Computed values

RuAl(110) (clean surface), surface Ru atom (bonded to H, 6 Al and 4 Ru, and to Si of the adsorbate; 0.1 Å above the adsorbate-free surface's top heavy atom; one of 2 alike) beside reacted SiH3 (split into SiH (on Ru) and 2 × H (on Ru)), coverage 1.00 × 10¹⁴ cm⁻² by r2SCAN ΔSCF on r2SCAN+rVV10 geometries (remark: its lab check passed, but had no case like this; other products may be lower) => Ru 3d5/2 BE shift from the substrate signal 0.40 eV, initial-state contribution to the Ru 3d5/2 core-level shift relative to the substrate peak 0.30 eV, Ru 3d5/2 core-level shift from the substrate line (final-state part only) 0.10 eV
Mo(110) with one threefold-site O atom per two top-layer Mo atoms (2×1 periodicity), Ru atom (bonded to 6 C, and to 2 O and Mo of the surface) of intact adsorbed (benzene)(1,3-cyclohexadiene)ruthenium, coverage 0.89 × 10¹⁴ cm⁻² by PBEsol ΔSCF on r2SCAN+rVV10 geometries (remark: not checked against measurements; partly dissociated, with a bond stretched by over 18%; at best metastable, as a reacted form is lower; less sure for a transition metal in a compound) => core-level Ru 3d5/2 binding-energy shift (relative to Ru bonded to 10 C in gaseous Ru(C6H6)(chd), after adding the adsorbate-free surface's work function) -0.38 eV
Ru(0001) surface with a 1/4 ML p(2×2) oxygen adlayer in hcp hollow sites, Ru atom (in C10H9Ru; bonded to 10 C) of the adsorbed product of the step RuCp2 → C10H9Ru* + H* (RuCp2 dissociates at a C-H bond of a ring), coverage 0.99 × 10¹⁴ cm⁻² by PBEsol ΔSCF on r2SCAN+rVV10 geometries (remark: not checked against measurements; the product may have lower forms; less sure for a transition metal in a compound) => core-level Ru 3d5/2 binding-energy shift (relative to Ru bonded to 10 C in gaseous RuCp2, after adding the adsorbate-free surface's work function) -0.41 eV